Calculated properties

LaTe2S [#63] by GGA-PBEsol => difference between the highest and the lowest plasma frequency 7.65 eV